DFT results

Formula	Symmetry	System	Method	Remark	Surface energy [J/m2]
Nb4AuAlC2(11-20) surface	P-6m2	film 7.8 angstroms in thickness	DFT (r2SCAN)	-	2.55
InAl2(11-20) surface	P-3m1	film 4.5 angstroms in thickness	PET-OMAD-S (machine-learned potential)	-	0.72
MgScPd4Ga2(10-10) surface	R-3m	film 6.4 angstroms in thickness	SevenNet-0 (machine-learned potential)	-	1.11
ordered TiW0.5Mo0.5C2(11-20) surface	R3m	film 6.1 angstroms in thickness	DFT (r2SCAN)	-	2.94
Ti3AuAl2(110) surface	P4/mmm	film 8.0 angstroms in thickness	vdW-DF3-opt1	doubtful: it includes the strain energy of another functional's geometry	1.91
CoPdNi4(11-20) surface	P3m1	film 3.8 angstroms in thickness	SevenNet-0 (machine-learned potential)	-	2.06
Lu4Hf3O12(010) surface	P-1	film 12.1 angstroms in thickness	DFT (r2SCAN)	-	1.47
V2W(10-10) surface	P63/mmc	film 12.7 angstroms in thickness	DFT (PBEsol)	-	3.18
CoNiCu2(11-20) surface	P3m1	film 3.7 angstroms in thickness	DFT (PBEsol)	-	2.34
ScRhSi3(100) surface	Cmmm	film 7.8 angstroms in thickness	PET-OMAD-S (machine-learned potential)	-	1.54
KN3	R-3m	(11-20) surface, 10.3 Å film	DFT (PBEsol)	-	0.17
CaYS2(11-20) surface	P63/mmc	film 5.8 angstroms in thickness	DFT-LDA	doubtful: it includes the strain energy of another functional's geometry	1.21